Simulation summary

According to MACE-MPA-0 (machine-learned potential), IrNiSi2 [Pmn21] (+1.5% shear strain between [100] and [001]) has an energy relative to the unstrained cell of 1.150 meV/atom and a shear stress of 1.824 GPa.
According to PET-MAD-S 1.6 (machine-learned potential), fcc Li (+3% biaxial strain in the (111) plane) has an energy relative to the unstrained cell of 3.811 meV/atom and a mean in-plane stress, positive in tension of 0.929 GPa.
At the SevenNet-0+D3(BJ) (machine-learned potential) level, BiIn2SbTe6 [R3m, No. 160] (+2% biaxial strain in the (001) plane, other dimensions held) shows an energy relative to the unstrained cell of 6.832 meV/atom and a mean in-plane stress, positive in tension of 1.654 GPa.
At the rigid-ion Morse (force field) level, TiSi2O6 [C222] (-2% uniaxial strain along [100]) shows an energy relative to the unstrained cell of 2.188 meV/atom and a uniaxial stress, positive in tension of -2.242 GPa.
According to MACE-MPA-0 (machine-learned potential), AgAuCl3Cs [Ama2, No. 40] (+2.4% biaxial strain in the (001) plane) has an energy relative to the unstrained cell of 1.900 meV/atom and a mean in-plane stress, positive in tension of 0.346 GPa.
According to PET-OMat-S (machine-learned potential), RuCoNi2Al4 [R-3m] (-0.8% biaxial strain in the (0001) plane) has an energy relative to the unstrained cell of 1.827 meV/atom and a mean in-plane stress, positive in tension of -2.993 GPa.
According to GGA-PBE, hexagonal-diamond Ge [P6_3/mmc, No. 194] (+0.75% biaxial strain in the (0001) plane) has an energy relative to the unstrained cell of 0.972 meV/atom and a mean in-plane stress, positive in tension of 0.974 GPa.
According to PET-OMat-S (machine-learned potential), GeNi3Pd3Si2 [Pm, No. 6] (+3% uniaxial strain along [100], other dimensions held) has an energy relative to the unstrained cell of 7.334 meV/atom and a uniaxial stress, positive in tension of 5.907 GPa.
At the GGA-PBEsol level, ordered Zn0.5Cd0.5WO3 [R32, No. 155] (-4.5% biaxial strain in the (0001) plane, other dimensions held) (remark: doubtful) shows an energy relative to the unstrained cell of 92.52 meV/atom.
According to GGA-PBEsol, SrSi2 [P4132] (-1.5% biaxial strain in the (111) plane) has an energy relative to the unstrained cell of 4.980 meV/atom and a mean in-plane stress, positive in tension of -2.261 GPa.
At the PET-MAD-S 1.6 (machine-learned potential) level, rorisite (CaFCl) [P4/nmm] (+1.2% biaxial strain in the (100) plane) shows an energy relative to the unstrained cell of 1.352 meV/atom and a mean in-plane stress, positive in tension of 1.035 GPa.
At the GGA-PBEsol level, rock-salt SrTe [Fm-3m] (-1% uniaxial strain along [111]) shows an energy relative to the unstrained cell of 0.531 meV/atom and a uniaxial stress, positive in tension of -0.380 GPa.
At the MACE-MPA-0 (machine-learned potential) level, Gd2O2Se [P-3m1, No. 164] (-3.6% uniaxial strain along [0001]) shows an energy relative to the unstrained cell of 10.33 meV/atom and a uniaxial stress, positive in tension of -4.962 GPa.
According to SevenNet-0 (machine-learned potential), ordered Hf0.5Zr0.5GeO4 [I-4, No. 82] (+1.5% biaxial strain in the (001) plane) has an energy relative to the unstrained cell of 5.920 meV/atom and a mean in-plane stress, positive in tension of 5.783 GPa.
According to CHGNet 0.3.0 (machine-learned potential), cubic BaO3Ti [Pm-3m, No. 221] (+1.8% shear strain between [110] and [001]) has an energy relative to the unstrained cell of 1.234 meV/atom and a shear stress of 1.687 GPa.
According to MACE-MPA-0 (machine-learned potential), GaMn2Pt [Pmmm, No. 47] (+1% uniaxial strain along [010]) has an energy relative to the unstrained cell of 0.474 meV/atom and a uniaxial stress, positive in tension of 1.120 GPa.
At the EAM (force field) level, AgCo [P3m1, No. 156] (-1% biaxial strain in the (0001) plane) shows an energy relative to the unstrained cell of 2.349 meV/atom and a mean in-plane stress, positive in tension of -2.688 GPa.
According to GGA-PBEsol, NbO8Ti3 [C2/m, No. 12] (-1.2% biaxial strain in the (001) plane) has an energy relative to the unstrained cell of 2.825 meV/atom and a mean in-plane stress, positive in tension of -3.495 GPa.
According to PBE+D3(BJ), O2PbSn [P4/nmm, No. 129] (+1.6% biaxial strain in the (001) plane) has an energy relative to the unstrained cell of 3.690 meV/atom and a mean in-plane stress, positive in tension of 2.015 GPa.
At the SevenNet-0 (machine-learned potential) level, CNNb2 [Imm2, No. 44] (+1.5% biaxial strain in the (001) plane) shows an energy relative to the unstrained cell of 9.185 meV/atom and a mean in-plane stress, positive in tension of 8.352 GPa.
At the SevenNet-l3i5 (machine-learned potential) level, Li2BiAsF12 [P-1] (+1% uniaxial strain along [001]) shows an energy relative to the unstrained cell of 0.101 meV/atom and a uniaxial stress, positive in tension of 0.233 GPa.
According to r2SCAN+rVV10, ordered TlGaS0.25Se1.75 [Pm, No. 6] (+1% biaxial strain in the (001) plane) has an energy relative to the unstrained cell of 1.501 meV/atom and a mean in-plane stress, positive in tension of 0.847 GPa.
According to PET-OMat-S (machine-learned potential), a sheet of CdZnCl4 (+0.5% biaxial strain in its plane) has an energy relative to the unstrained cell of 0.285 meV/atom and a mean in-plane stress, positive in tension of 0.222 N/m.
At the PET-OMat-S (machine-learned potential) level, ordered InP0.25As0.75 [R3m, No. 160] (+4.5% biaxial strain in the (0001) plane, other dimensions held) shows an energy relative to the unstrained cell of 39.65 meV/atom and a mean in-plane stress, positive in tension of 4.393 GPa.